Computed values

Compound  Space group  System  measured  Method  Result
ScNaS2  R-3m, #166  -  -  r2SCAN  volumetric mass density 2.73 g/cm3; ΔE vs. competing phases -168 meV/atom; cohesive energy 4.77 eV/atom
Mg3SeS2  P-3m1, #164  -  -  r2SCAN  volumetric mass density 3.22 g/cm3; ΔE vs. competing phases 15 meV/atom; cohesive energy 3.85 eV/atom
Sr2P2Se6  P2_1/c, #14  -  -  r²SCAN+rVV10  volumetric mass density 4.42 g/cm3; ΔE vs. competing phases -152 meV/atom; cohesive energy 3.86 eV/atom
NbTi5C3  C2/m, #12  -  -  r²SCAN+rVV10  volumetric mass density 5.12 g/cm3; ΔE vs. competing phases 45 meV/atom; cohesive energy 6.78 eV/atom; DOS at EF 0.56 per eV per atom
Hg5AgPd6  P2/m, #10  -  -  r2SCAN  volumetric mass density 14.05 g/cm3; ΔE vs. competing phases -6 meV/atom; cohesive energy 2.71 eV/atom; DOS at EF 0.23 per eV per atom
Sn2Ni2ZrSc  R3m, #160  -  -  r2SCAN  volumetric mass density 7.09 g/cm3; ΔE vs. competing phases 9 meV/atom; cohesive energy 4.95 eV/atom; DOS at EF 0.59 per eV per atom
Hf3Pb4TeO13  R3m, #160  -  -  r2SCAN  volumetric mass density 9.22 g/cm3; ΔE vs. competing phases -11 meV/atom; cohesive energy 5.68 eV/atom
Bi2Ba5O2  Ima2, #46  -  -  r2SCAN  volumetric mass density 5.81 g/cm3; ΔE vs. competing phases 29 meV/atom; cohesive energy 4.17 eV/atom
TiBa4O6  R-3c, #167  -  -  r2SCAN  volumetric mass density 5.99 g/cm3; ΔE vs. competing phases 70 meV/atom; cohesive energy 5.73 eV/atom
BiAl2As  I-42d, #122  -  -  r²SCAN+rVV10  volumetric mass density 5.23 g/cm3; ΔE vs. competing phases 44 meV/atom; cohesive energy 3.53 eV/atom
ZrCa4N4  P-1, #2  -  -  r²SCAN+rVV10  volumetric mass density 3.37 g/cm3; ΔE vs. competing phases 2 meV/atom; cohesive energy 5.15 eV/atom
Mo5Ta6Hf  Immm, #71  -  -  r2SCAN  volumetric mass density 14.08 g/cm3; ΔE vs. competing phases 55 meV/atom; cohesive energy 6.97 eV/atom; DOS at EF 0.77 per eV per atom
PdMg3  P6_3/mmc, #194  -  -  r2SCAN  volumetric mass density 3.84 g/cm3; ΔE vs. competing phases 26 meV/atom; cohesive energy 2.70 eV/atom; DOS at EF 0.46 per eV per atom
ZnCa2O3  Cmcm, #63  -  -  r2SCAN  volumetric mass density 3.68 g/cm3; cohesive energy 4.94 eV/atom
X2-Sc2SiO5  C2/c, #15  -  density = 3.49 g/cm³  r²SCAN+rVV10  volumetric mass density 3.54 g/cm3; ΔE vs. competing phases 16 meV/atom; cohesive energy 7.04 eV/atom
Co2Pd  Pnma  -  -  r2SCAN  volumetric mass density 10.02 g/cm3; ΔE vs. competing phases 61 meV/atom; cohesive energy 4.47 eV/atom; DOS at EF 0.64 per eV per atom
In2ZnCu2S5  Cm, #8  -  -  r2SCAN  volumetric mass density 4.63 g/cm3; ΔE vs. competing phases 12 meV/atom; cohesive energy 3.58 eV/atom
YGe3  Cmcm  -  -  r2SCAN  volumetric mass density 6.15 g/cm3; ΔE vs. competing phases 41 meV/atom; DOS at EF 0.30 per eV per atom
Ta2B  I4/m, #87  nonmagnetic calculation  Ta2B (C16, I4/mcm): density = 15.18 g/cm³ (X-ray density)  r2SCAN  volumetric mass density 15.20 g/cm3; cohesive energy 7.96 eV/atom; DOS at EF 0.449 per eV per atom
Nb2HfC3  P-3m1, #164  -  -  r2SCAN  volumetric mass density 9.52 g/cm3; ΔE vs. competing phases -3 meV/atom; cohesive energy 7.81 eV/atom; DOS at EF 0.26 per eV per atom
BiLa3O6  Cmcm, #63  -  -  r2SCAN  volumetric mass density 6.76 g/cm3; ΔE vs. competing phases 12 meV/atom; cohesive energy 6.21 eV/atom
AgErBaS3  C2/m, #12  -  -  r²SCANh  volumetric mass density 5.77 g/cm3; ΔE vs. competing phases 9 meV/atom
LaAsP4  P21/m  -  -  r2SCAN  volumetric mass density 4.05 g/cm3; ΔE vs. competing phases 4 meV/atom; cohesive energy 4.06 eV/atom
ZrMoN  P4/nmm  -  -  r2SCAN  volumetric mass density 8.27 g/cm3; ΔE vs. competing phases 27 meV/atom; cohesive energy 6.65 eV/atom; DOS at EF 0.39 per eV per atom